First-principles data

| formula | space group | method | result |
|---|---|---|---|
| BaRh2Sn2 | I4/mmm | r2SCAN meta-GGA | mean Bader atomic volume of barium 26.7 Å³; mean Bader atomic volume of rhodium 22.5 Å³; mean Bader atomic volume of tin 24.9 Å³ |
| Ca2Pd3As3 | Immm | r2SCAN meta-GGA | mean Bader atomic volume of calcium 13.9 Å³; mean Bader atomic volume of palladium 20.9 Å³; mean Bader atomic volume of arsenic 22.5 Å³ |
| SrPbCdO2Br2 | Cm | r2SCAN meta-GGA | mean Bader atomic volume of strontium 18.7 Å³; mean Bader atomic volume of lead 25.1 Å³; mean Bader atomic volume of cadmium 17.1 Å³; mean Bader atomic volume of oxygen 15.2 Å³; mean Bader atomic volume of bromine 35.7 Å³ |
| Sc3CoRh2 | P-3m1 | r2SCAN meta-GGA | mean Bader atomic volume of scandium 10.3 Å³; mean Bader atomic volume of cobalt 18.8 Å³; mean Bader atomic volume of rhodium 24.0 Å³ |